Calculated properties

Q: What does rev-vdW-DF2 give for CH$_{3}$CHCHC* → CH$_{2}$CHCHC* + H* on Al/Cu-terminated η2-CuAl(001) (axes b < c < a) (remark: this method missed its lab check)?
A: The activation barrier from the adsorbed reactant is 1.04 eV.

Task: estimate the optB88-vdW//rev-vdW-DF2 result for the reaction Ti(CH3CH(CH3)O)4* → Ti(CH3CH(CH3)O)3(CH3C(CH3)O)* + H* on Si-terminated C54-TiSi2(111) precovered with 4.4 I per nm² (1.82 nm² of surface per periodic cell) (remark: the same calculation in rev-vdW-DF2 missed its lab check on clean surfaces' barriers).
Answer: activation barrier from the adsorbed reactant 1.23 eV and energy of the transition state relative to the gas-phase reactant 0.19 eV